Calculated properties

DD-r2SCANH with spin-orbit coupling predicts that AgMgGaSe3 (space group Cm) has a calculated VBM–CBM gap of 1.7 eV.

r2SCAN+rVV10 predicts that Pt2Bi3Te (space group P-3m1) has a bulk modulus B of 55 GPa.

r2SCAN predicts that pyrochlore-type scandium disilicate has an electronic dielectric constant of 4.11, a lowest optical phonon frequency ω_opt(Γ) of -27 cm^-1 and a highest zone-centre vibrational frequency including the LO shift of 881 cm^-1.

r2SCAN gives the (001) surface plane of Zr2Ni3 (space group Cmcm) (without spin polarization) a surface formation energy of 1.7 J m⁻².